Simulation summary

orthorhombic BaSrAuIn in Amm2, no. 38 by DFT-r2SCAN -> single-crystal elastic constant C11 48.1 GPa, single-crystal elastic constant C12 21.9 GPa, single-crystal elastic constant C13 17.2 GPa, single-crystal elastic constant C22 34.8 GPa, single-crystal elastic constant C23 20.7 GPa, single-crystal elastic constant C33 30.4 GPa
monoclinic Bi₃SbTe₆ in P2₁/m, no. 11 by r2SCAN+rVV10 -> single-crystal elastic constant C44 2.8 GPa, single-crystal elastic constant C55 11.1 GPa, single-crystal elastic constant C66 19.2 GPa, single-crystal elastic constant C15 4.1 GPa, single-crystal elastic constant C25 5.0 GPa, single-crystal elastic constant C35 -3.7 GPa
cubic ZrPdZnIn in F4̄3m, no. 216 by DFT-r2SCAN -> single-crystal elastic constant C11 147 GPa, single-crystal elastic constant C12 119 GPa, single-crystal elastic constant C44 66.1 GPa
monoclinic Ti₂W₂C₃ in C2/m, no. 12 by DFT-r2SCAN -> single-crystal elastic constant C44 160 GPa, single-crystal elastic constant C55 162 GPa, single-crystal elastic constant C66 186 GPa, single-crystal elastic constant C15 50.0 GPa, single-crystal elastic constant C25 4.7 GPa, single-crystal elastic constant C35 67.8 GPa
4H-Ag in P6₃/mmc, no. 194 by DFT-r2SCAN -> single-crystal elastic constant C11 147 GPa, single-crystal elastic constant C12 91.1 GPa, single-crystal elastic constant C13 72.7 GPa, single-crystal elastic constant C33 163 GPa, single-crystal elastic constant C44 19.9 GPa
orthorhombic Ca₂Cu₃O₅ in Cmmm, no. 65 by DFT-r2SCAN -> single-crystal elastic constant C44 14.4 GPa, single-crystal elastic constant C55 27.9 GPa, single-crystal elastic constant C66 130 GPa
Mg6Ir in Cmcm by DFT-r2SCAN -> single-crystal elastic constant C11 95.6 GPa, single-crystal elastic constant C12 34.6 GPa, single-crystal elastic constant C13 38.6 GPa, single-crystal elastic constant C22 89.6 GPa, single-crystal elastic constant C23 45.3 GPa, single-crystal elastic constant C33 90.9 GPa
Cu2CdSnTe3S in Cm by r2SCAN+rVV10 -> single-crystal elastic constant C46 -0.4 GPa